TASK gives an O vacancy with added H near the interface of amorphous Al2O3 on bixbyite In2O3(001) (0.0 Å into the bixbyite In2O3 from interface 1) (remark: one site in one model; shallow levels aren't counted; the passivant doesn't stay bonded at the defect; a nearby site is lower; a lower state of another sort isn't counted) a most stable charge state for E_F at the bixbyite In2O3 VBM of 3 e and an energetically favored defect charge for a Fermi energy at the bottom of the bixbyite In2O3 conduction band of 1 e.